First-principles data

Formula, Space group, System, Theory, Remark, Result
Ir2Zn11, I-43m, -, r2SCAN+rVV10//rev-vdW-DF2, not checked against measurements, energy of formation -0.22 eV/atom
Hf2Al, I4/mcm, -, rev-vdW-DF2, -, "highest phonon frequency, without LO-TO splitting 421 cm-1; zero-point energy 0.031 eV/atom; vibrational entropy at 298 K per mole of formula units 108.8 J/(mol K)"
Lu5Ge3C, P63/mcm, r2SCAN lattice parameters and atomic positions, r2SCAN + spin-orbit coupling, -, ballistic conductance per area (across the (0001) plane) 0.406 ×10¹⁵ S/m²; ballistic conductance per area (across the (10-10) plane) 0.172 ×10¹⁵ S/m²; ballistic conductance per area (across the (11-20) plane) 0.171 ×10¹⁵ S/m²; ballistic conductance per area (across the (10-11) plane) 0.330 ×10¹⁵ S/m²
elementary step CH3N(C)CH2CNCH2* + O* → CH3N(C)CH2CNCH* + OH* on Ni(111), -, -, rev-vdW-DF2, this method missed its lab check, activation barrier from the separately adsorbed reactants 1.42 eV
alpha-Al2O3, R-3c, "N–N defect pair (N_O–N_O), charge -1, spin 1/2, about C1 symmetry, nucleus: Al with 5 O at 1.87 to 1.98 Å and 1 N at 1.88 Å, 1.88 Å from the atom with the most spin", DD-PBE0 on HSE06 geometries, the isotropic part lacks core polarization, isotropic ²⁷Al hyperfine coupling a -18.9 MHz; axial ²⁷Al hyperfine coupling b (A∥ = a + 2b) 1.55 MHz
dissociation of Al(CH3CH(CH2)CH3)2(acac)* into Al(CH3CH(CH2)CH3)(acac)* and CH3CH(CH2)CH3* on Al/Rh-terminated RhAl(110), -, acac: acetylacetonate, RPBE//rev-vdW-DF2, "only an estimate, as no saddle converged; the reactant is unbound in this method, so this means little", activation barrier from the adsorbed reactant 0.60 eV
aqueous [Bi(NH3)(H2O)7]³⁺, -, "dodecahedral, singlet", B3LYP-D4/C-PCM with no outer waters, -, O-H bond length of the most positive H 0.972 Å; zero-point energy 543.4 kJ/mol; coordination number of Bi 8
oxygen vacancy in amorphous indium–zinc oxide (In:Zn atomic ratio 1:5), -, "150-atom cell, configuration 1", r2SCAN, a learned potential made the glass; not checked against measurements, "mean energy over all O sites, relative to the most stable form found (charge +2, each only locally relaxed) 1.45 eV; standard deviation of the energy over all O sites (charge +2, each only locally relaxed) 0.49 eV"
"amorphous mixed oxide of indium, gallium and zinc in the atomic proportions 1:4:1", -, "In atom (with a share of the trapped electrons; neighbours O at 2.10, 2.14, 2.21 and 2.57 Å; nearest metal Ga at 2.67 Å; 1.56 Å from the defect) at an O vacancy holding one H (charge -1; as H on metal; the missing O was bonded to 1 In and 2 Ga; nearest metals Ga at 1.5 Å, In at 1.6 Å, Ga at 2.3 Å, Ga at 3.3 Å and Zn at 3.6 Å)", r2SCAN, "not checked against measurements; a learned potential made the glass; metals trap two of the electrons, and in HSE06 such forms are almost never as stable as charge +1; without the cell's charged background, about 0.2 eV higher per unit of positive charge; with the core hole its sign may differ", initial-state In 1s binding-energy shift (relative to its element's mean in the defect-free film) 0.14 eV; initial-state In 1s binding-energy shift (relative to the same atom without the defect) -0.06 eV
orthorhombic Ni2Si, -, "monocrystalline with (100) top facet, current flow along [010], zero surface specularity", r2SCAN + a Boltzmann size-effect model, not checked against measurements; its bulk resistivity comes from a calculation that missed its lab check, square-wire resistivity at 295 K (5 nm wide) 38.8 μΩ cm; square-wire resistivity at 295 K (10 nm wide) 27.5 μΩ cm; square-wire resistivity at 295 K (20 nm wide) 21.8 μΩ cm
wurtzite Al0.75Sc0.25N:Ti with 12.5% cation-site substitution and 4.17% of cation sites vacant for charge compensation, -, "zero stress, single Al28Sc12Ti6N48 SQS, homogeneous polarization switching via the nonpolar h-BN-like phase", r2SCAN+rVV10, -, volume per cation site (at the transition state) 21.97 Å³; c/a ratio (at the transition state) 1.317; calculated band gap (at the transition state) 1.92 eV
argutite (GeO2), -, "Si at the Ge position, neutral defects, 1 × 10²⁰ cm⁻³, directionally averaged", r2SCAN + T-matrix and Boltzmann transport, this method missed its lab check, reduction of the lattice thermal conductivity at 300 K 7.3 %; added thermal resistivity at 300 K 1.5 m K/kW
elementary step SiHCH3* → SiCH3* + H* on the Si-terminated (011) surface of PtSi (axes b < a < c), -, -, harmonic transition-state theory on optB88-vdW//rev-vdW-DF2, the same calculation in rev-vdW-DF2 missed its lab check on barriers, "log10 of the forward rate constant in s⁻¹ (200 °C) 8.5; log10 of the forward rate constant in s⁻¹ (300 °C) 9.3; log10 of the forward rate constant in s⁻¹ (400 °C) 9.8; log10 of the backward rate constant in s⁻¹ (300 °C, per site at unit coverages) 5.5"
self-localized holes in the peroxide configuration (q = +2) in an amorphous In-Ga-O network with 1 In to every 2 Ga, -, "charge +2, as a peroxide ion, with O bonded to Ga at 1.95 Å, Ga at 2.02 Å, and O bonded to Ga at 1.89 Å, Ga at 1.94 Å", r2SCAN, a learned potential made the glass, "O-O bond length 1.459 Å; highest harmonic wavenumber of the defect's atoms, with the host held 908 cm-1; mean Bader charge of that O -0.71 e"
amorphous SiO2 with 4.1 OH per nm², -, "band of the antisymmetric N-C stretch of CH3 bonded to N (mixed with the rock of CH3 bonded to N; one mode per cell) at the reacting site after the step O-H* + O-Hf(C5H5)(NMe2)2* → (O)2Hf(C5H5)(NMe2)* + HNMe2 (earlier: HfCp(NMe2)3 binds at O-H and loses NMe2 as HNMe2), 1.5 nm² cell", PBEsol, "such values missed their lab check in r2SCAN+rVV10; one small patch, and a learned potential made the glass; the product may have lower forms", harmonic wavenumber 1136 cm-1
reaction AlCl* + H* → Al* + HCl* on Al-terminated γ-TiAl(110), -, -, optB88-vdW//rev-vdW-DF2, this method puts whole depositions too far uphill, reaction energy (each species adsorbed separately) 2.52 eV